We ran r2SCAN meta-GGA on tetragonal InScN₂ (P4/mmm) (uniaxial [110] strain of +2.4%) and found that its lowest optical phonon at the zone centre (negative if imaginary) is 128.4 cm⁻¹.
We ran DFT (PBEsol) on rhombohedral ScBiO₃ (R3c) (at p = 5 GPa) and found that its lowest optical phonon at the zone centre (negative if imaginary) is 87.54 cm⁻¹, its mean electronic relative permittivity is 6.354, its long-wavelength refractive index (mean over directions) is 2.521 and its birefringence (extraordinary less ordinary index) is -0.083.
When orthorhombic In₃PAs₂ (Imm2) is calculated with r2SCAN meta-GGA, the lowest optical phonon at the zone centre (negative if imaginary) is 55.85 cm⁻¹.
When cubic SrF2 (Fm-3m) (at 2 GPa) is calculated with PBE+D4, the lowest optical phonon at the zone centre (negative if imaginary) is 221.7 cm⁻¹ and the mean electronic relative permittivity is 2.247. Experimentally, SrF2 (fluorite, Fm-3m) at ambient pressure has an electronic permittivity of 2.07 (80 K).
When hexagonal TaSiC₂ (P6₃mc) is calculated with PET-OMAD-S (machine-learned potential), the lowest optical phonon at the zone centre (negative if imaginary) is 56.01 cm⁻¹.
We ran DFT (PBEsol) on ZnGeN2 (R3m) (at 6 GPa) and found that its lowest optical phonon at the zone centre (negative if imaginary) is 114.5 cm⁻¹.
When orthorhombic Pt₂GeSi (Pmc2₁) is calculated with DFT (PBEsol), the lowest optical phonon at the zone centre (negative if imaginary) is 16.52 cm⁻¹.
We ran SevenNet-0+D3(BJ) (machine-learned potential) on Al2InGaS6 (R3) and found that its lowest optical phonon at the zone centre (negative if imaginary) is 71.73 cm⁻¹.
When tetragonal ZrHfN₂ (P4/mmm) ((001) plane strained biaxially by -3%) is calculated with BLYP, the lowest optical phonon at the zone centre (negative if imaginary) is 164.7 cm⁻¹.
When trigonal Cd₃SeTe₂ (P3m1) (at p = 4.5 GPa) is calculated with bond-order (force field), the lowest optical phonon at the zone centre (negative if imaginary) is 35.48 cm⁻¹.
We ran SevenNet-0 (machine-learned potential) on TiNbRu2 (Fm-3m) and found that its lowest optical phonon at the zone centre (negative if imaginary) is 55.21 cm⁻¹.
When tetragonal NbRuPb₂O₆ (P4/mmm) is calculated with SevenNet-l3i5 (machine-learned potential), the lowest optical phonon at the zone centre (negative if imaginary) is -82.93 cm⁻¹.